First-principles data

VPd3 in Pm-3m, Bi substituting for V, 1 in 8; AM05 (remark: not the ground state); density of states within about 0.4 eV of the Fermi level 0.958 states/eV per atom; spin polarisation near the Fermi level 65.57 %; net spin moment of the cell 8.823 μB; largest spin moment on one atom 1.618 μB
SnPd15Te16 in P-3m1; DFT-PBEsol; density of states within about 0.4 eV of the Fermi level 0.510 states/eV per atom
Zn2AlTe4 in P-42m, tin atom occupying an aluminum lattice site, 1 in 4; SCAN+rVV10; density of states within about 0.4 eV of the Fermi level 0.516 states/eV per atom
AuTeH in P-1, iodine atom occupying a tellurium lattice site, 1 in 12; rVV10; density of states within about 0.4 eV of the Fermi level 0.147 states/eV per atom
beta-Nb2C in P-31m; r2SCAN+rVV10; density of states within about 0.4 eV of the Fermi level 0.442 states/eV per atom
Ru3PtGa4 in R-3m, Si substituting for Ga (14-fold site), 1 in 16; GAM; density of states within about 0.4 eV of the Fermi level 0.367 states/eV per atom
Pd4CuAl3 in P4/mmm, neutral palladium antisite on the aluminum site (14-fold site), 32-atom cell; hybrid DFT (HSE06); density of states within about 0.4 eV of the Fermi level 0.267 states/eV per atom
Fe2AlSi in Pm-3m, neutral silicon vacancy defect (site 1 of 2), 32-atom cell; DFT (LDA); density of states within about 0.4 eV of the Fermi level 0.804 states/eV per atom; spin polarisation near the Fermi level -37.42 %; net spin moment of the cell 7.465 μB; largest spin moment on one atom 0.896 μB
La4PtZn3 in P4/mmm; HSE03; density of states within about 0.4 eV of the Fermi level 0.755 states/eV per atom
TiTaIr2Co4 in P4mm, ruthenium atom occupying an iridium lattice site, 1 in 8; DFT (r2SCAN); density of states within about 0.4 eV of the Fermi level 0.888 states/eV per atom
NiCo2Ge2 in Pmma, indium atom occupying a germanium lattice site (9-fold site), 1 in 12; r2SCAN+SOC; density of states within about 0.4 eV of the Fermi level 0.672 states/eV per atom
L12 TaIr3 in Pm-3m, palladium atom occupying an iridium lattice site, 1 in 24; HSE12s; density of states within about 0.4 eV of the Fermi level 0.248 states/eV per atom
MgPtIn in F-43m; DFT-PBEsol; density of states within about 0.4 eV of the Fermi level 0.429 states/eV per atom
Mg2Pt3Si in R-3m, neutral magnesium vacancy defect, 24-atom cell; hybrid DFT (HSE06); density of states within about 0.4 eV of the Fermi level 0.222 states/eV per atom
HfTi4C5 in R-3m, zirconium atom occupying a hafnium lattice site, 1 in 4; DFT (r2SCAN); density of states within about 0.4 eV of the Fermi level 0.140 states/eV per atom
Ba4Mg3Zn in P4/mmm; HISS; density of states within about 0.4 eV of the Fermi level 0.795 states/eV per atom
Nb4AsP3 in Cm, silicon atom occupying an arsenic lattice site (site 2 of 2), 1 in 4; vdW-DF3-opt1; density of states within about 0.4 eV of the Fermi level 0.396 states/eV per atom
NiAs-type TiSe in P63/mmc, Sb substituting for Ti, 1 in 18; r2SCAN+D3(BJ); density of states within about 0.4 eV of the Fermi level 0.749 states/eV per atom
Sr5Ga2Bi in Fmmm, aluminum atom occupying a gallium lattice site, 1 in 8; DFT-PBEsol; density of states within about 0.4 eV of the Fermi level 0.836 states/eV per atom
BaZnBiSb in C2/m, neutral antimony vacancy defect, 32-atom cell; DFT-PBEsol; density of states within about 0.4 eV of the Fermi level 0.301 states/eV per atom
B2 ZrCo in Pm-3m; DFT-PBEsol (remark: not the ground state); density of states within about 0.4 eV of the Fermi level 1.093 states/eV per atom; spin polarisation near the Fermi level -2.36 %; largest spin moment on one atom 0.454 μB
W2SnTeS3Se2, 2D sheet; DFT-PBEsol (remark: doubtful); density of states within about 0.4 eV of the Fermi level 0.279 states/eV per atom; energy of mixing from W2SnS4Se2 and W2SnTe4Se2 as such sheets -19.27 meV/atom
MoNi2Si2 in P4/mbm; DFT (LDA); density of states within about 0.4 eV of the Fermi level 0.271 states/eV per atom
TiCo2Se3 in P2_1/m; GAM; density of states within about 0.4 eV of the Fermi level 0.723 states/eV per atom; spin polarisation near the Fermi level -74.64 %; largest spin moment on one atom 1.743 μB